Calculated properties

| crystal | symmetry | case | functional | result |
|---|---|---|---|---|
| ZnCu4Ge2S7 | Cc | - | the study of doping limits (r2SCAN, against HSE06's band edges) | n-type Fermi-level pinning position below the conduction band edge 0.98 eV; p-type pinning energy relative to the VBM 0.31 eV; higher of the two doping limits, each measured into the gap from its band edge 0.98 eV |
| Mn3RuAl4 | Pmma | (001) surface | r2SCAN meta-GGA | WF 4.70 eV |